r2SCAN run on hexagonal SmZnSn [P63/mmc, hexagonal], (10-10) surface, outermost layer 0.5 Sm (out of 2 Sm), subsurface Zn (out of ZnSn), Sn (out of ZnSn), 1.5 Sm (out of 2 Sm) and ZnSn finished: out-of-plane displacement of outer samarium atoms (positive away from the slab centre) = -0.27 angstrom
r2SCAN run on orthorhombic Sc4O [Cmce, orthorhombic], V_Sc (q = 0), site 8e at 0.25 0.07 0.25, Sc-rich finished: unrelaxed E_form = 2.30 eV, ΔM_tot = 1.8 μB
HSE06 run on SrBi2O6 [P-31m], (10-10) surface, ending in half a plane of SrO2 over Bi, from the bulk band edges finished: ionization potential = 7.64 eV
r2SCAN with HSE06 band edges run on α-gallium nitride, Au_i (remark: further charges may be stable) finished: number of unpaired electrons in the +1 charge state = 0.00, number of unpaired electrons in the 0 charge state = 1